Simulation summary

crystal  case  functional  remark  ionization energy [eV]
InGa5Te3Se3  sheet  r2SCAN+D3(BJ)-ATM  doubtful  5.43